Compound & Case & Theory & Remark & Result \\
\hline
amorphous In-Ga-Zn oxide (In:Ga:Zn = 10:1:1) & O atom (bonded to 3 In and 1 Zn; 3.52 Å from the defect) at an O vacancy (charge +2; the missing O was bonded to 3 In and 1 Zn; nearest metals Zn at 2.1 Å, In at 2.2 Å, In at 2.3 Å, In at 2.3 Å and Ga at 3.4 Å) & r²SCAN & such values missed their lab check; a learned potential made the glass & quadrupole coupling C_Q of ¹⁷O 3.28 MHz; field-gradient asymmetry η 0.69 \\
Ni substituting for Si at the asymmetric 104° grain boundary (2 -3 5)/(-1 0 -1) in MnP-type NiSi & 3.16 antisite defects per nm², lowest-energy structure found & LAK + Landauer transport & the same calculation in r2SCAN missed its lab check on pure metals' clean boundaries; a lower structure may exist; may not be converged & specific resistance 1.85 fΩ m²; mean electron reflection probability (incident from the (2 -3 5) grain) 50.7 %; mean electron reflection probability (incident from the (-1 0 -1) grain) 54.1 %; Landauer conductance per area 0.2830 ×10¹⁵ S/m² \\